1. non-crystalline 56SiO<sub>2</sub>-39MgO-5TiO<sub>2</sub> (mol%): r2SCAN+rVV10 (remark: a learned potential made the glass) harmonic specific heat at 500 K 0.997 J g⁻¹ K⁻¹, harmonic specific heat at 600 K 1.05 J g⁻¹ K⁻¹
2. non-crystalline 25Ga<sub>2</sub>O<sub>3</sub>-45SnO<sub>2</sub>-30ZnO (mol%): r2SCAN+rVV10 (remark: a learned potential made the glass) harmonic specific heat at 100 K 0.185 J g⁻¹ K⁻¹, harmonic specific heat at 150 K 0.275 J g⁻¹ K⁻¹, harmonic specific heat at 200 K 0.344 J g⁻¹ K⁻¹, harmonic specific heat at 250 K 0.396 J g⁻¹ K⁻¹, harmonic specific heat at room temperature 0.435 J g⁻¹ K⁻¹, harmonic specific heat at 400 K 0.484 J g⁻¹ K⁻¹
3. amorphous Sb14Se64Te13S9: r2SCAN+rVV10 (remark: a learned potential made the glass) harmonic specific heat at 500 K 0.282 J g⁻¹ K⁻¹, harmonic specific heat at 600 K 0.283 J g⁻¹ K⁻¹
4. amorphous In43Sn32Al25 oxide: r2SCAN+rVV10 (remark: a learned potential made the glass) harmonic specific heat at 100 K 0.167 J g⁻¹ K⁻¹, harmonic specific heat at 150 K 0.251 J g⁻¹ K⁻¹, harmonic specific heat at 200 K 0.319 J g⁻¹ K⁻¹, harmonic specific heat at 250 K 0.370 J g⁻¹ K⁻¹, harmonic specific heat at room temperature 0.409 J g⁻¹ K⁻¹, harmonic specific heat at 400 K 0.458 J g⁻¹ K⁻¹
5. amorphous Sb53Se47: r2SCAN+rVV10 (remark: a learned potential made the glass) harmonic specific heat at 500 K 0.243 J g⁻¹ K⁻¹, harmonic specific heat at 600 K 0.243 J g⁻¹ K⁻¹
6. non-crystalline H<sub>38</sub>Si<sub>34</sub>N<sub>28</sub> (1.779 g/cm3): r2SCAN+rVV10 (remark: a learned potential made the glass) harmonic specific heat at 500 K 1.23 J g⁻¹ K⁻¹, harmonic specific heat at 600 K 1.33 J g⁻¹ K⁻¹
7. amorphous C53Si31O10H6 at 2.655 g/cm³: r2SCAN+rVV10 (remark: a learned potential made the glass) harmonic specific heat at 100 K 0.183 J g⁻¹ K⁻¹, harmonic specific heat at 150 K 0.345 J g⁻¹ K⁻¹, harmonic specific heat at 200 K 0.500 J g⁻¹ K⁻¹, harmonic specific heat at 250 K 0.639 J g⁻¹ K⁻¹, harmonic specific heat at room temperature 0.758 J g⁻¹ K⁻¹, harmonic specific heat at 400 K 0.945 J g⁻¹ K⁻¹
8. non-crystalline Ge<sub>21</sub>Te<sub>51</sub>Se<sub>28</sub>: r2SCAN+rVV10 (remark: a learned potential made the glass) harmonic specific heat at 100 K 0.185 J g⁻¹ K⁻¹, harmonic specific heat at 150 K 0.211 J g⁻¹ K⁻¹, harmonic specific heat at 200 K 0.224 J g⁻¹ K⁻¹, harmonic specific heat at 250 K 0.230 J g⁻¹ K⁻¹, harmonic specific heat at room temperature 0.234 J g⁻¹ K⁻¹, harmonic specific heat at 400 K 0.238 J g⁻¹ K⁻¹
9. non-crystalline Si<sub>0.66</sub>Zr<sub>0.22</sub>Al<sub>0.12</sub>O<sub>0.496</sub>N<sub>0.963</sub>: r2SCAN+rVV10 (remark: a learned potential made the glass) harmonic specific heat at 500 K 0.777 J g⁻¹ K⁻¹, harmonic specific heat at 600 K 0.826 J g⁻¹ K⁻¹
10. amorphous In80Ga20 oxide: r2SCAN+rVV10 (remark: a learned potential made the glass) harmonic specific heat at 100 K 0.171 J g⁻¹ K⁻¹, harmonic specific heat at 150 K 0.247 J g⁻¹ K⁻¹, harmonic specific heat at 200 K 0.305 J g⁻¹ K⁻¹, harmonic specific heat at 250 K 0.348 J g⁻¹ K⁻¹, harmonic specific heat at room temperature 0.378 J g⁻¹ K⁻¹, harmonic specific heat at 400 K 0.416 J g⁻¹ K⁻¹
11. amorphous Sc29Ti27Zr25La19 oxide: r2SCAN+rVV10 (remark: a learned potential made the glass) harmonic specific heat at 100 K 0.199 J g⁻¹ K⁻¹, harmonic specific heat at 150 K 0.312 J g⁻¹ K⁻¹, harmonic specific heat at 200 K 0.399 J g⁻¹ K⁻¹, harmonic specific heat at 250 K 0.463 J g⁻¹ K⁻¹, harmonic specific heat at room temperature 0.509 J g⁻¹ K⁻¹, harmonic specific heat at 400 K 0.566 J g⁻¹ K⁻¹
12. non-crystalline 70.9In<sub>2</sub>O<sub>3</sub>-29.1WO<sub>3</sub> (mol%): r2SCAN+rVV10 (remark: a learned potential made the glass) harmonic specific heat at 500 K 0.401 J g⁻¹ K⁻¹, harmonic specific heat at 600 K 0.413 J g⁻¹ K⁻¹
13. non-crystalline 33.3Al<sub>2</sub>O<sub>3</sub>-66.7GeO<sub>2</sub> (mol%): r2SCAN+rVV10 (remark: a learned potential made the glass) harmonic specific heat at 500 K 0.745 J g⁻¹ K⁻¹, harmonic specific heat at 600 K 0.781 J g⁻¹ K⁻¹
14. non-crystalline Sb<sub>34</sub>As<sub>20</sub>Se<sub>46</sub>: r2SCAN+rVV10 (remark: a learned potential made the glass) harmonic specific heat at 500 K 0.265 J g⁻¹ K⁻¹, harmonic specific heat at 600 K 0.266 J g⁻¹ K⁻¹
15. non-crystalline 22.7Ta<sub>2</sub>O<sub>5</sub>-42.9HfO<sub>2</sub>-27GeO<sub>2</sub>-7.4WO<sub>3</sub> (mol%): r2SCAN+rVV10 (remark: a learned potential made the glass) harmonic specific heat at 500 K 0.368 J g⁻¹ K⁻¹, harmonic specific heat at 600 K 0.382 J g⁻¹ K⁻¹
16. non-crystalline 89SiO<sub>2</sub>-11BaO (mol%): r2SCAN+rVV10 (remark: a learned potential made the glass) harmonic specific heat at 100 K 0.241 J g⁻¹ K⁻¹, harmonic specific heat at 150 K 0.363 J g⁻¹ K⁻¹, harmonic specific heat at 200 K 0.466 J g⁻¹ K⁻¹, harmonic specific heat at 250 K 0.552 J g⁻¹ K⁻¹, harmonic specific heat at room temperature 0.625 J g⁻¹ K⁻¹, harmonic specific heat at 400 K 0.736 J g⁻¹ K⁻¹
17. non-crystalline 23.5La<sub>2</sub>O<sub>3</sub>-40.7TiO<sub>2</sub>-35.8HfO<sub>2</sub> (mol%): r2SCAN+rVV10 (remark: a learned potential made the glass) harmonic specific heat at 100 K 0.159 J g⁻¹ K⁻¹, harmonic specific heat at 150 K 0.235 J g⁻¹ K⁻¹, harmonic specific heat at 200 K 0.292 J g⁻¹ K⁻¹, harmonic specific heat at 250 K 0.334 J g⁻¹ K⁻¹, harmonic specific heat at room temperature 0.364 J g⁻¹ K⁻¹, harmonic specific heat at 400 K 0.402 J g⁻¹ K⁻¹
18. non-crystalline 75SiO<sub>2</sub>-16.9Al<sub>2</sub>O<sub>3</sub>-8.1B<sub>2</sub>O<sub>3</sub> (mol%): r2SCAN+rVV10 (remark: a learned potential made the glass) harmonic specific heat at 100 K 0.270 J g⁻¹ K⁻¹, harmonic specific heat at 150 K 0.426 J g⁻¹ K⁻¹, harmonic specific heat at 200 K 0.558 J g⁻¹ K⁻¹, harmonic specific heat at 250 K 0.670 J g⁻¹ K⁻¹, harmonic specific heat at room temperature 0.763 J g⁻¹ K⁻¹, harmonic specific heat at 400 K 0.906 J g⁻¹ K⁻¹
19. non-crystalline 37La<sub>2</sub>O<sub>3</sub>-63HfO<sub>2</sub> (mol%): r2SCAN+rVV10 (remark: a learned potential made the glass) harmonic specific heat at 100 K 0.144 J g⁻¹ K⁻¹, harmonic specific heat at 150 K 0.204 J g⁻¹ K⁻¹, harmonic specific heat at 200 K 0.247 J g⁻¹ K⁻¹, harmonic specific heat at 250 K 0.277 J g⁻¹ K⁻¹, harmonic specific heat at room temperature 0.299 J g⁻¹ K⁻¹, harmonic specific heat at 400 K 0.325 J g⁻¹ K⁻¹
20. non-crystalline 60HfO<sub>2</sub>-28.9ZrO<sub>2</sub>-8.3Al<sub>2</sub>O<sub>3</sub>-2.8La<sub>2</sub>O<sub>3</sub> (mol%): r2SCAN+rVV10 (remark: a learned potential made the glass) harmonic specific heat at 100 K 0.135 J g⁻¹ K⁻¹, harmonic specific heat at 150 K 0.205 J g⁻¹ K⁻¹, harmonic specific heat at 200 K 0.262 J g⁻¹ K⁻¹, harmonic specific heat at 250 K 0.304 J g⁻¹ K⁻¹, harmonic specific heat at room temperature 0.336 J g⁻¹ K⁻¹, harmonic specific heat at 400 K 0.376 J g⁻¹ K⁻¹
21. non-crystalline Si<sub>38</sub>H<sub>35</sub>N<sub>27</sub> (2.098 g/cm3): r2SCAN+rVV10 (remark: a learned potential made the glass) harmonic specific heat at 500 K 1.18 J g⁻¹ K⁻¹, harmonic specific heat at 600 K 1.27 J g⁻¹ K⁻¹
22. non-crystalline C<sub>50</sub>H<sub>50</sub> (1.738 g/cm3): r2SCAN+rVV10 (remark: a learned potential made the glass) harmonic specific heat at 100 K 0.268 J g⁻¹ K⁻¹, harmonic specific heat at 150 K 0.471 J g⁻¹ K⁻¹, harmonic specific heat at 200 K 0.674 J g⁻¹ K⁻¹, harmonic specific heat at 250 K 0.881 J g⁻¹ K⁻¹, harmonic specific heat at room temperature 1.09 J g⁻¹ K⁻¹, harmonic specific heat at 400 K 1.50 J g⁻¹ K⁻¹
23. amorphous C74H26 at 2.630 g/cm³: r2SCAN+rVV10 (remark: a learned potential made the glass; the glass is under strong stress) harmonic specific heat at 500 K 1.39 J g⁻¹ K⁻¹, harmonic specific heat at 600 K 1.62 J g⁻¹ K⁻¹
24. non-crystalline 96.9HfO<sub>2</sub>-3.1Nb<sub>2</sub>O<sub>5</sub> (mol%): r2SCAN+rVV10 (remark: a learned potential made the glass) harmonic specific heat at 100 K 0.116 J g⁻¹ K⁻¹, harmonic specific heat at 150 K 0.173 J g⁻¹ K⁻¹, harmonic specific heat at 200 K 0.218 J g⁻¹ K⁻¹, harmonic specific heat at 250 K 0.252 J g⁻¹ K⁻¹, harmonic specific heat at room temperature 0.277 J g⁻¹ K⁻¹, harmonic specific heat at 400 K 0.309 J g⁻¹ K⁻¹